Computed values

Within DFT (r2SCAN), the lanthanum tungsten oxide La2W2O9 (P-1) is found to have a percent change in lattice parameter a per 1% change in volume of 0.17, a relative change in lattice constant b (%) for a volume expansion of 1% of 0.54 and a percent change in lattice parameter c per 1% change in volume of 0.25.
Within DFT (r2SCAN), the Sr-Zn compound SrZn2 (Imma) is found to have a percent change in lattice parameter a per 1% change in volume of 0.22, a relative change in lattice constant b (%) for a volume expansion of 1% of 0.33 and a percent change in lattice parameter c per 1% change in volume of 0.45.
the Fe-Pd compound FePd5 (P-62m) was studied in DFT (r2SCAN), where its percent change in lattice parameter a per 1% change in volume equals 0.33 and its percent change in lattice parameter c per 1% change in volume equals 0.33.
β-MgMoO4 (C2/m) was studied in DFT (r2SCAN), where its percent change in lattice parameter a per 1% change in volume equals 0.30, its relative change in lattice constant b (%) for a volume expansion of 1% equals 0.40 and its percent change in lattice parameter c per 1% change in volume equals 0.21.
Within DFT (r2SCAN), V2CAs MAX phase is found to have a percent change in lattice parameter a per 1% change in volume of 0.36 and a percent change in lattice parameter c per 1% change in volume of 0.29.
Within DFT (r2SCAN), the samarium scandium silicide SmScSi (I4/mmm) is found to have a percent change in lattice parameter a per 1% change in volume of 0.36 and a percent change in lattice parameter c per 1% change in volume of 0.28.
Within r²SCAN+rVV10, LaAs2 (P21/c) is found to have a percent change in lattice parameter a per 1% change in volume of 0.32, a relative change in lattice constant b (%) for a volume expansion of 1% of 0.39 and a percent change in lattice parameter c per 1% change in volume of 0.29.
Within DFT (r2SCAN), monoclinic CoGe is found to have a percent change in lattice parameter a per 1% change in volume of 0.47, a relative change in lattice constant b (%) for a volume expansion of 1% of 0.23 and a percent change in lattice parameter c per 1% change in volume of 0.26.
Within DFT (r2SCAN), CuMgP4O12 (C2/c) is found to have a percent change in lattice parameter a per 1% change in volume of 0.42, a relative change in lattice constant b (%) for a volume expansion of 1% of 0.24 and a percent change in lattice parameter c per 1% change in volume of 0.39.
Ag2MgInF7 (Imma) was studied in DFT (r2SCAN), where its percent change in lattice parameter a per 1% change in volume equals 0.16, its relative change in lattice constant b (%) for a volume expansion of 1% equals 0.29 and its percent change in lattice parameter c per 1% change in volume equals 0.55.
the calcium copper germanide CaCu2Ge2 (I4/mmm) was studied in DFT (r2SCAN), where its percent change in lattice parameter a per 1% change in volume equals 0.37 and its percent change in lattice parameter c per 1% change in volume equals 0.25.
Within DFT (r2SCAN), Cu2Al2Se3S (C2) is found to have a percent change in lattice parameter a per 1% change in volume of 0.31, a relative change in lattice constant b (%) for a volume expansion of 1% of 0.35 and a percent change in lattice parameter c per 1% change in volume of 0.35.